First-principles data

[HSE06 hybrid DFT] LiNbO3-type ZnTiO₃, +3.6% axial strain in the [0001] direction: average lateral strain = -0.773 %
[r2SCAN meta-GGA] RuW₃Ni₂Ag₂Al₈ in Fmmm: theoretical density = 8.698 g/cc, average nearest-neighbour interatomic distance = 2.558 Å, a = 6.644 Å, cell parameter along the b axis = 11.63 Å, lattice parameter c = 11.88 Å, average of the 14 shortest interatomic distances from the Ag site = 2.863 Å
[r2SCAN+SOC] Rh₂GaAs in Pmc2₁ (remark: doubtful: it includes the strain energy of another functional's geometry): E_form = -0.58 eV/atom
[PET-OMat-S (machine-learned potential)] Ag₂SnGeTe₄ in Fmm2: Hill-averaged shear modulus GH = 9.58 GPa, aggregate Young's modulus Y (VRH) = 25.73 GPa, Poisson's ratio (Voigt–Reuss–Hill average) = 0.343, polycrystalline longitudinal sound velocity = 2.668 km/s, polycrystalline transverse sound velocity = 1.304 km/s, Debye temperature ΘD from the average sound velocity = 134.8 K